First-principles data

Ge(111), with one H on each top Ge atom, etch step (*Ge)SiHF2 + HF(g) → *GeH + SiHF3(g) (HF breaking the last Si-Ge back bond), 1.25 nm² cell by transition-state theory on HSE06-D3(BJ)//r²SCAN+rVV10 with a CCSD(T) cluster correction (remark: r2SCAN+rVV10 missed its lab check on barriers) -> log10 of the rate of crossing the barrier in s⁻¹ (from the gas at 1 Torr, per free site, 25 °C) -20.9, log10 of the rate of crossing the barrier in s⁻¹ (from the gas at 1 Torr, per free site, 250 °C) -10.8, log10 of the rate of crossing the barrier in s⁻¹ (from the gas at 1 Torr, per free site, 600 °C) -5.4, log10 of the rate constant of crossing the barrier in s⁻¹ (from the adsorbed state, 25 °C) -14.3, log10 of the rate constant of crossing the barrier in s⁻¹ (from the adsorbed state, 250 °C) -3.1
Si(100)-(2×1), with one H on each dimer atom, etch step (*Si)2(*SiH)SiH + HF(g) → (*Si)(*SiH)SiHF + *SiH (HF breaking the Si-Si back bond), 1.18 nm² cell by transition-state theory on HSE06-D3(BJ)//r²SCAN+rVV10 (remark: r2SCAN+rVV10 missed its lab check on barriers) -> log10 of the rate of crossing the barrier in s⁻¹ (from the gas at 1 Torr, per free site, 25 °C) -23.0, log10 of the rate of crossing the barrier in s⁻¹ (from the gas at 1 Torr, per free site, 250 °C) -11.7, log10 of the rate of crossing the barrier in s⁻¹ (from the gas at 1 Torr, per free site, 600 °C) -5.5, log10 of the rate constant of crossing the barrier in s⁻¹ (from the adsorbed state, 25 °C) -16.6, log10 of the rate constant of crossing the barrier in s⁻¹ (from the adsorbed state, 250 °C) -4.3
silanol-terminated SiO2(101) in the α-cristobalite structure, αOH = 4.9 OH/nm² (single silanols only), reaction O-MoCl4* + Si2H6 → O-MoHCl3* + SiH2(SiH3)Cl (ligand swap with a co-reactant; following O-H* + MoCl5 → O-MoCl4* + HCl; the grafted Mo is bonded to one O of the surface), 1.63 nm² cell by transition-state theory on HSE06-D3(BJ)//r²SCAN+rVV10 with a ωB97M-V cluster correction (remark: not checked against measurements) -> log10 of the rate of crossing the barrier in s⁻¹ (from the gas at 1 Torr, per free site, 100 °C) -4.0, log10 of the rate of crossing the barrier in s⁻¹ (from the gas at 1 Torr, per free site, 200 °C) -2.9, log10 of the rate of crossing the barrier in s⁻¹ (from the gas at 1 Torr, per free site, 300 °C) -2.1, log10 of the rate of crossing the barrier in s⁻¹ (from the gas at 1 Torr, per free site, 400 °C) -1.6, log10 of the rate constant of crossing the barrier in s⁻¹ (from the adsorbed state, 100 °C) 1.5, log10 of the rate constant of crossing the barrier in s⁻¹ (from the adsorbed state, 200 °C) 3.5
Si0.5Ge0.5(100)-(2×1), with one H on each dimer atom, etch step (*Ge)(*GeH)(*Si)SiH + H2O(g) → (*Ge)(*GeH)(*Si)Si(OH) + H2(g) (H2O replacing H), at a site where one Si atom starts bonded to H at 1.49, Si at 2.36, Ge at 2.40, Ge at 2.45 Å, 1.22 nm² cell by transition-state theory on r²SCAN+rVV10 (remark: this method missed its lab check on barriers; one random arrangement of the alloy) -> log10 of the rate of crossing the barrier in s⁻¹ (from the gas at 1 Torr, per free site, 25 °C) -18.5, log10 of the rate of crossing the barrier in s⁻¹ (from the gas at 1 Torr, per free site, 250 °C) -9.4, log10 of the rate of crossing the barrier in s⁻¹ (from the gas at 1 Torr, per free site, 600 °C) -4.4, log10 of the rate constant of crossing the barrier in s⁻¹ (from the adsorbed state, 25 °C) -12.6, log10 of the rate constant of crossing the barrier in s⁻¹ (from the adsorbed state, 250 °C) -2.2